Calculated properties

Task: estimate the PBEsol result for Sm-substituted Pbca HfO2 (antipolar orthorhombic), Sm/(all cations) = 18.8%, compensating O vacancy site fraction = 4.69% (zero stress, one Hf26Sm6O61 special quasirandom structure (SQS)) (remark: not checked against measurements; a more distorted form of the stress-free antipolar phase is lower).
Answer: shortest axis of the pseudocubic unit cell 5.107 Å, bpc (apc ≤ bpc ≤ cpc) 5.140 Å and longest pseudocubic lattice parameter 5.235 Å

Q: What does PBEsol give for monoclinic P21/c Hf0.5Zr0.5O2 doped with 6.25% Si on the cation sites (on a (111) polar-phase template at -2% epitaxial strain, in its own energetically favored orientation, one Hf15Zr15Si2O64 quasirandom configuration) (remark: not checked against measurements; the monoclinic phase is strongly distorted)?
A: The shortest axis of the pseudocubic unit cell is 5.011 Å, the bpc (apc ≤ bpc ≤ cpc) is 5.140 Å and the longest pseudocubic lattice parameter is 5.355 Å.

Task: estimate the HSE06 result for monoclinic P21/c HfO2 doped with 18.8% Si on the cation sites (zero stress, one Hf26Si6O64 special quasirandom structure (SQS)) (remark: not checked against measurements; the monoclinic phase is strongly distorted).
Answer: shortest axis of the pseudocubic unit cell 5.020 Å, bpc (apc ≤ bpc ≤ cpc) 5.056 Å and longest pseudocubic lattice parameter 5.315 Å

Task: estimate the LDA result for Hf0.5Zr0.5O2 in the tetragonal P42/nmc phase with 12.5% indium and 12.5% niobium substitution on the cation sublattice (zero stress, one Hf12Zr12In4Nb4O64 special quasirandom structure (SQS)) (remark: not checked against measurements).
Answer: shortest axis of the pseudocubic unit cell 5.020 Å, bpc (apc ≤ bpc ≤ cpc) 5.026 Å and longest pseudocubic lattice parameter 5.150 Å

Q: What does PBEsol give for the antipolar Pbca phase of Hf0.5Zr0.5O2 (on a (111) polar-phase template at -2% epitaxial strain, in its own energetically favored orientation, one Hf16Zr16O64 quasirandom configuration) (remark: not checked against measurements)?
A: The shortest axis of the pseudocubic unit cell is 4.978 Å, the bpc (apc ≤ bpc ≤ cpc) is 5.024 Å and the longest pseudocubic lattice parameter is 5.194 Å.

Q: What does PBEsol give for Hf0.5Zr0.5O2 in the tetragonal P42/nmc phase with 6.25% lanthanum and 6.25% tantalum substitution on the cation sublattice (zero stress, one Hf14Zr14La2Ta2O64 special quasirandom structure (SQS)) (remark: not checked against measurements)?
A: The shortest axis of the pseudocubic unit cell is 5.091 Å, the bpc (apc ≤ bpc ≤ cpc) is 5.106 Å and the longest pseudocubic lattice parameter is 5.192 Å.

Q: What does PBEsol give for t-phase (P42/nmc) ZrO2 with Al and Ce dopants on 6.25% and 3.12% of the cation sites and compensating vacancies on 1.56% of the O sublattice (zero stress, one Zr29Al2CeO63 special quasirandom structure (SQS)) (remark: not checked against measurements)?
A: The shortest axis of the pseudocubic unit cell is 5.070 Å, the bpc (apc ≤ bpc ≤ cpc) is 5.089 Å and the longest pseudocubic lattice parameter is 5.195 Å.

Q: What does LDA give for tetragonal (P42/nmc) ZrO2 with Gd on 6.25% of the cation sites and compensating vacancies on 1.56% of the O sites (clamped to the polar phase's (111) plane at -3% biaxial strain, in its own lowest orientation, one quasi-random Zr30Gd2O63 cell) (remark: not checked against measurements; the tetragonal cell is distorted, and is tetragonal only on average)?
A: The shortest axis of the pseudocubic unit cell is 5.043 Å, the bpc (apc ≤ bpc ≤ cpc) is 5.056 Å and the longest pseudocubic lattice parameter is 5.094 Å.

Q: What does r2SCAN+rVV10 give for Ca-doped, O-deficient tetragonal ZrO2 (P42/nmc) with Ca on 3.12% of cation sites and compensating vacancies on 1.56% of O sites (on a (111) polar-phase template at -3% epitaxial strain, in its own energetically favored orientation, one Zr31CaO63 quasirandom configuration) (remark: not checked against measurements; the tetragonal cell is distorted, and is tetragonal only on average)?
A: The shortest axis of the pseudocubic unit cell is 5.114 Å, the bpc (apc ≤ bpc ≤ cpc) is 5.139 Å and the longest pseudocubic lattice parameter is 5.259 Å.

Q: What does r2SCAN+rVV10 give for tetragonal (P42/nmc) HfO2 with Si on 12.5% of the cation sites (stress-free, one quasi-random Hf28Si4O64 cell) (remark: not checked against measurements; the tetragonal cell is distorted, and is tetragonal only on average)?
A: The shortest axis of the pseudocubic unit cell is 5.000 Å, the bpc (apc ≤ bpc ≤ cpc) is 5.025 Å and the longest pseudocubic lattice parameter is 5.221 Å.

Q: What does PBEsol give for t-phase (P42/nmc) Hf0.5Zr0.5O2 with Gd and Ga dopants on 6.25% and 6.25% of the cation sites and compensating vacancies on 3.12% of the O sublattice (zero stress, one Hf14Zr14Gd2Ga2O62 special quasirandom structure (SQS)) (remark: not checked against measurements)?
A: The shortest axis of the pseudocubic unit cell is 5.071 Å, the bpc (apc ≤ bpc ≤ cpc) is 5.109 Å and the longest pseudocubic lattice parameter is 5.112 Å.

Q: What does LDA give for Ho-substituted m-phase Hf0.5Zr0.5O2 (P21/c) with a Ho cation fraction of 6.25% and a compensating O-vacancy fraction of 1.56% (zero stress, one Hf15Zr15Ho2O63 special quasirandom structure (SQS)) (remark: not checked against measurements)?
A: The shortest axis of the pseudocubic unit cell is 5.101 Å, the bpc (apc ≤ bpc ≤ cpc) is 5.165 Å and the longest pseudocubic lattice parameter is 5.255 Å.

Q: What does r2SCAN give for Mn-doped, O-deficient tetragonal Hf0.5Zr0.5O2 (P42/nmc) with Mn on 6.25% of cation sites and compensating vacancies on 3.12% of O sites (zero stress, one Hf15Zr15Mn2O62 special quasirandom structure (SQS)) (remark: not checked against measurements)?
A: The shortest axis of the pseudocubic unit cell is 5.083 Å, the bpc (apc ≤ bpc ≤ cpc) is 5.085 Å and the longest pseudocubic lattice parameter is 5.178 Å.

Q: What does PBEsol give for non-polar orthorhombic (Pbcn) HfO2 with Al on 6.25% of the cation sites and compensating vacancies on 1.56% of the O sites (clamped to the polar phase's (001) plane at -1% biaxial strain, in its own lowest orientation, one quasi-random Hf30Al2O63 cell) (remark: not checked against measurements)?
A: The shortest axis of the pseudocubic unit cell is 4.948 Å, the bpc (apc ≤ bpc ≤ cpc) is 5.167 Å and the longest pseudocubic lattice parameter is 5.608 Å.

Task: estimate the LDA result for HfO2 (polar orthorhombic Pca2₁) doped with Sr on 3.12% of the cation sublattice and charge-balanced by vacancies on 1.56% of O sites (on a (111) polar-phase template at 0% epitaxial strain, in its own energetically favored orientation, one Hf31SrO63 quasirandom configuration) (remark: not checked against measurements).
Answer: shortest axis of the pseudocubic unit cell 4.983 Å, bpc (apc ≤ bpc ≤ cpc) 5.019 Å and longest pseudocubic lattice parameter 5.193 Å

Q: What does LDA give for monoclinic P21/c HfO2 doped with 6.25% Ti on the cation sites (on a (001) polar-phase template at +2% epitaxial strain, in its own energetically favored orientation, one Hf30Ti2O64 quasirandom configuration) (remark: not checked against measurements)?
A: The shortest axis of the pseudocubic unit cell is 5.054 Å, the bpc (apc ≤ bpc ≤ cpc) is 5.057 Å and the longest pseudocubic lattice parameter is 5.273 Å.

Q: What does r2SCAN give for Mg-substituted m-phase ZrO2 (P21/c) with a Mg cation fraction of 3.12% and a compensating O-vacancy fraction of 1.56% (on a (111) polar-phase template at +3% epitaxial strain, in its own energetically favored orientation, one Zr31MgO63 quasirandom configuration) (remark: not checked against measurements)?
A: The shortest axis of the pseudocubic unit cell is 5.015 Å, the bpc (apc ≤ bpc ≤ cpc) is 5.185 Å and the longest pseudocubic lattice parameter is 5.359 Å.

Task: estimate the HSE06 result for monoclinic (P21/c) Hf0.5Zr0.5O2 with Si on 3.12% of the cation sites (stress-free, one quasi-random Zr16Hf15SiO64 cell) (remark: not checked against measurements).
Answer: shortest axis of the pseudocubic unit cell 5.126 Å, bpc (apc ≤ bpc ≤ cpc) 5.157 Å and longest pseudocubic lattice parameter 5.332 Å

Q: What does r2SCAN+rVV10 give for antipolar orthorhombic (Pbca) HfO2 with La on 12.5% of the cation sites, Ce on 6.25% of the cation sites and compensating vacancies on 3.12% of the O sites (stress-free, one quasi-random Hf26La4Ce2O62 cell) (remark: not checked against measurements)?
A: The shortest axis of the pseudocubic unit cell is 5.100 Å, the bpc (apc ≤ bpc ≤ cpc) is 5.164 Å and the longest pseudocubic lattice parameter is 5.293 Å.

Task: estimate the PBEsol result for the tetragonal (P42/nmc) phase of ZrO2 with cation-site La on 6.25% of cation sites and anion-site H on 3.12% of anion sites (zero stress, one Zr30La2O62H2 special quasirandom structure (SQS)) (remark: not checked against measurements).
Answer: shortest axis of the pseudocubic unit cell 5.099 Å, bpc (apc ≤ bpc ≤ cpc) 5.113 Å and longest pseudocubic lattice parameter 5.198 Å

Task: estimate the r2SCAN+rVV10 result for Ge:ZrO2 in the antipolar Pbca phase, 6.25 cation% Ge (on a (001) polar-phase template at +1% epitaxial strain, in its own energetically favored orientation, one Zr30Ge2O64 quasirandom configuration) (remark: not checked against measurements).
Answer: shortest axis of the pseudocubic unit cell 4.965 Å, bpc (apc ≤ bpc ≤ cpc) 5.093 Å and longest pseudocubic lattice parameter 5.349 Å

Q: What does r2SCAN+rVV10 give for gadolinium and niobium co-doped HfO2, monoclinic P21/c polymorph, 12.5% and 12.5% of cation sites respectively (zero stress, one Hf24Gd4Nb4O64 special quasirandom structure (SQS)) (remark: not checked against measurements)?
A: The shortest axis of the pseudocubic unit cell is 5.114 Å, the bpc (apc ≤ bpc ≤ cpc) is 5.228 Å and the longest pseudocubic lattice parameter is 5.269 Å.

Q: What does PBEsol give for non-polar orthorhombic (Pbcn) ZrO2 with Mo on 12.5% of the cation sites and charge-compensating vacancies on 6.25% of the cation sites (zero stress, one Zr26Mo4O64 special quasirandom structure (SQS)) (remark: not checked against measurements)?
A: The shortest axis of the pseudocubic unit cell is 5.015 Å, the bpc (apc ≤ bpc ≤ cpc) is 5.089 Å and the longest pseudocubic lattice parameter is 5.411 Å.

Q: What does r2SCAN give for monoclinic (P21/c) HfO2 with Ca on 3.12% of the cation sites and compensating vacancies on 1.56% of the O sites (clamped to the polar phase's (111) plane at 0% biaxial strain, in its own lowest orientation, one quasi-random Hf31CaO63 cell) (remark: not checked against measurements; the monoclinic phase is strongly distorted)?
A: The shortest axis of the pseudocubic unit cell is 5.065 Å, the bpc (apc ≤ bpc ≤ cpc) is 5.173 Å and the longest pseudocubic lattice parameter is 5.414 Å.

Task: estimate the PBEsol result for aluminum and niobium co-doped HfO2, monoclinic P21/c polymorph, 6.25% and 6.25% of cation sites respectively (on a (001) polar-phase template at -2% epitaxial strain, in its own energetically favored orientation, one Hf28Al2Nb2O64 quasirandom configuration) (remark: not checked against measurements).
Answer: shortest axis of the pseudocubic unit cell 4.881 Å, bpc (apc ≤ bpc ≤ cpc) 5.126 Å and longest pseudocubic lattice parameter 5.317 Å

Q: What does PBEsol give for Gd-substituted m-phase HfO2 (P21/c) with a Gd cation fraction of 12.5% and a compensating O-vacancy fraction of 3.12% (on a (001) polar-phase template at -2% epitaxial strain, in its own energetically favored orientation, one Hf28Gd4O62 quasirandom configuration) (remark: not checked against measurements)?
A: The shortest axis of the pseudocubic unit cell is 4.962 Å, the bpc (apc ≤ bpc ≤ cpc) is 5.145 Å and the longest pseudocubic lattice parameter is 5.391 Å.

Q: What does HSE06 give for Yb-substituted m-phase ZrO2 (P21/c) with an Yb cation fraction of 6.25% and a compensating O-vacancy fraction of 1.56% (zero stress, one Zr30Yb2O63 special quasirandom structure (SQS)) (remark: not checked against measurements)?
A: The shortest axis of the pseudocubic unit cell is 5.166 Å, the bpc (apc ≤ bpc ≤ cpc) is 5.210 Å and the longest pseudocubic lattice parameter is 5.332 Å.

Task: estimate the HSE06 result for t-phase (P42/nmc) ZrO2 with Y and Ga dopants on 3.12% and 3.12% of the cation sites and compensating vacancies on 1.56% of the O sublattice (zero stress, one Zr30YGaO63 special quasirandom structure (SQS)) (remark: not checked against measurements).
Answer: shortest axis of the pseudocubic unit cell 5.079 Å, bpc (apc ≤ bpc ≤ cpc) 5.083 Å and longest pseudocubic lattice parameter 5.189 Å

Q: What does PBEsol give for antipolar orthorhombic (Pbca) HfO2 with Sb on 18.8% of the cation sites and compensating vacancies on 4.69% of the O sites (stress-free, one quasi-random Hf26Sb6O61 cell) (remark: not checked against measurements; a more distorted form of the stress-free antipolar phase is lower)?
A: The shortest axis of the pseudocubic unit cell is 5.034 Å, the bpc (apc ≤ bpc ≤ cpc) is 5.119 Å and the longest pseudocubic lattice parameter is 5.269 Å.

Q: What does PBEsol give for ZrO2 in the monoclinic P21/c phase, Ga substituting on 3.12% of cation sites and F on 1.56% of anion sites (zero stress, one Zr31GaO63F special quasirandom structure (SQS)) (remark: not checked against measurements)?
A: The shortest axis of the pseudocubic unit cell is 5.128 Å, the bpc (apc ≤ bpc ≤ cpc) is 5.196 Å and the longest pseudocubic lattice parameter is 5.307 Å.

Task: estimate the LDA result for Ti-doped tetragonal Hf0.5Zr0.5O2 (P42/nmc) with 6.25% of the cation sites substituted (on a (111) polar-phase template at +2% epitaxial strain, in its own energetically favored orientation, one Hf15Zr15Ti2O64 quasirandom configuration) (remark: not checked against measurements; the tetragonal cell is distorted, and is tetragonal only on average).
Answer: shortest axis of the pseudocubic unit cell 5.019 Å, bpc (apc ≤ bpc ≤ cpc) 5.045 Å and longest pseudocubic lattice parameter 5.159 Å

Q: What does r2SCAN+rVV10 give for the antipolar Pbca phase of Hf0.5Zr0.5O2 with 6.25% of the cations replaced by Y, another 3.12% by Ti and 1.56% of the O atoms removed for charge compensation (zero stress, one Zr15Hf14Y2TiO63 special quasirandom structure (SQS)) (remark: not checked against measurements)?
A: The shortest axis of the pseudocubic unit cell is 5.039 Å, the bpc (apc ≤ bpc ≤ cpc) is 5.069 Å and the longest pseudocubic lattice parameter is 5.248 Å.